Relaxed structures from a DFT study of the reaction H2O(g) → OH* + H* (dissociative adsorption; OH goes to the In atom and H to the N atom) at two top atoms that face each other across a trough (bare In and bare N) on clean InN(10-10)

They can include metastable forms and reference structures, such as a clean host or a free molecule. Learned potentials proposed many of the starting structures, and made any amorphous part.

A slab (H18In48N48O), relaxed in r2SCAN+rVV10 with the first 48 atoms held:
115
Lattice="14.1508 0 0 0 11.4112 0 0 0 25" pbc="T T F"
H 0 5.147 6
H 3.538 5.147 6
H 7.075 5.147 6
H 10.613 5.147 6
H 0 10.852 6
H 3.538 10.852 6
H 7.075 10.852 6
H 10.613 10.852 6
H 0 2.487 6.701
H 3.538 2.487 6.701
H 7.075 2.487 6.701
H 10.613 2.487 6.701
H 0 8.193 6.701
H 3.538 8.193 6.701
H 7.075 8.193 6.701
H 10.613 8.193 6.701
In 0 0 7.658
In 3.538 0 7.658
In 7.075 0 7.658
In 10.613 0 7.658
N 0 2.165 7.658
N 3.538 2.165 7.658
N 7.075 2.165 7.658
N 10.613 2.165 7.658
In 0 5.706 7.658
In 3.538 5.706 7.658
In 7.075 5.706 7.658
In 10.613 5.706 7.658
N 0 7.87 7.658
N 3.538 7.87 7.658
N 7.075 7.87 7.658
N 10.613 7.87 7.658
In 1.769 2.853 8.68
In 5.307 2.853 8.68
In 8.844 2.853 8.68
In 12.382 2.853 8.68
N 1.769 5.018 8.68
N 5.307 5.018 8.68
N 8.844 5.018 8.68
N 12.382 5.018 8.68
In 1.769 8.558 8.68
In 5.307 8.558 8.68
In 8.844 8.558 8.68
In 12.382 8.558 8.68
N 1.769 10.723 8.68
N 5.307 10.723 8.68
N 8.844 10.723 8.68
N 12.382 10.723 8.68
N 1.77 2.131 10.702
N 5.306 2.13 10.703
N 8.843 2.132 10.703
N 12.384 2.13 10.704
In 1.77 5.654 10.738
In 5.306 5.655 10.735
In 8.842 5.654 10.738
In 12.382 5.655 10.738
N 1.768 7.834 10.702
N 5.307 7.835 10.702
N 8.845 7.834 10.702
N 12.382 7.835 10.703
In 1.768 11.363 10.736
In 5.306 11.362 10.737
In 8.846 11.364 10.735
In 12.383 11.361 10.737
In 0.003 2.845 11.698
In 3.539 2.845 11.701
In 7.072 2.844 11.701
In 10.614 2.845 11.694
In 7.076 8.55 11.694
In 0 8.552 11.696
In 3.536 8.551 11.693
In 10.613 8.55 11.696
N 0 4.998 11.768
N 3.54 4.999 11.768
N 7.073 4.999 11.77
N 10.611 4.999 11.77
N 0 10.705 11.769
N 3.537 10.703 11.764
N 7.077 10.703 11.762
N 10.613 10.704 11.767
N 0.006 2.118 13.785
N 3.528 2.112 13.771
N 7.084 2.112 13.777
N 10.617 2.116 13.777
N 3.538 7.824 13.777
N 7.076 7.823 13.778
N 10.613 7.82 13.78
N 14.149 7.819 13.779
In 0.002 5.665 13.884
In 3.551 5.666 13.879
In 7.059 5.665 13.881
In 10.609 5.666 13.886
In 0.001 11.374 13.885
In 3.53 11.371 13.879
In 7.084 11.369 13.875
In 10.614 11.372 13.882
In 8.848 3.004 14.536
In 12.386 3.001 14.544
In 1.768 8.702 14.543
In 5.306 8.716 14.534
In 8.845 8.705 14.543
In 12.383 8.707 14.544
In 5.304 2.927 14.586
In 1.775 3.004 14.557
N 1.776 5.027 14.824
N 5.305 5.006 14.832
N 8.834 5.023 14.832
N 12.38 5.021 14.826
N 1.767 10.721 14.828
N 5.308 10.736 14.817
N 8.847 10.725 14.83
N 12.382 10.726 14.827
H 5.232 4.249 16.488
O 5.124 3.312 16.86
H 5.832 3.149 17.492
